Calculated properties

PBE+D4 predicts that B1 LuSe (remark: doubtful: it includes the strain energy of another functional's geometry) has an E_form of -1.65 eV per atom.